Computed values

| formula | case | theory | closest Tl-Au separation at the solute atom [Å] | Tl solute charge from Bader analysis [e] | thallium solute atomic volume from Voronoi analysis [Å^3] |
|---|---|---|---|---|---|
| fcc Au Σ7 (321)[-111] symmetrical tilt boundary containing Tl | lowest-energy site, one solute atom per 0.95 nm² | DFT (r2SCAN) | 2.78 | 0.56 | 20.5 |